TaW₆(001) slab (I4/mmm, No. 139), 11.1 Å film; r²SCAN-L; calculated band gap 0.00 eV
NbRh (Pmma, No. 51), substitutional indium impurity at the rhodium site (site 1 of 2), 1 in 12; MACE-MPA-0 (machine-learned potential); substitution energy 1.39 eV
TiV₄W (F4̄3m, No. 216); BLYP; density of states within about 0.4 eV of the Fermi level 1.341 states/eV per atom
PdSn(110) slab (Pnma, No. 62), 8.3 Å film; r²SCAN+SOC (remark: doubtful: it includes the strain energy of another functional's geometry); surface energy 1.16 J/m²
RbC₂N₂I₃ (Pmmn, No. 59), substitutional tellurium impurity at the iodine site (1-fold site), 1 in 12; vdW-DF2 (remark: doubtful: it includes the strain energy of another functional's geometry); substitution energy 1.07 eV
KAuO2 (Cmcm), neutral Li interstitial, 48-atom cell; HLE17; net spin moment of the cell 1 μB; largest spin moment on one atom 0.091 μB
Rb2PdF6 (Fm-3m), (111) surface, 14.8 Å film; sX-LDA; calculated smallest direct gap 5.245 eV
Ni₅Pt₄ (I4/mmm, No. 139); r²SCAN; density of states within about 0.4 eV of the Fermi level 1.103 states/eV per atom; spin polarisation near the Fermi level -61.15 %; largest spin moment on one atom 0.920 μB
Mg₂RhAu(110) slab (P4/mmm, No. 123), 6.9 Å film; r²SCAN; surface energy 1.31 J/m²
BaAu₃Si (C2/m, No. 12); BEEF-vdW; density of states within about 0.4 eV of the Fermi level 0.413 states/eV per atom
ordered Hf₀.₅Ti₀.₅Ge₂(110) slab (C2/m, No. 12), 8.9 Å film; PBEsol; work function 4.36 eV
Ba₂Au₄Ga₃Sn (C222, No. 21), substitutional nickel impurity at the gold site (site 2 of 3), 1 in 12; r²SCAN; substitution energy 0.80 eV
Ta2S3 (P21/m), (110) surface, 11.4 Å film; r²SCAN+SOC; electron affinity 3.41 eV
ordered K₁.₅Rb₀.₅NaIrBr₆ (Cm, No. 8); r²SCAN (remark: doubtful); hole mass (harmonic mean over directions) 2.556 m_e
La3NiAl5 (P-62m); PET-OMat-S (machine-learned potential); elastic constant C44 58.01 GPa; Poisson's ratio (Hill average) 0.260
CsMg₂Cd₂As₃ (P4mm, No. 99), neutral arsenic vacancy (next to 4 Mg), 32-atom cell, from the pure elements; PBEsol; formation energy 2.88 eV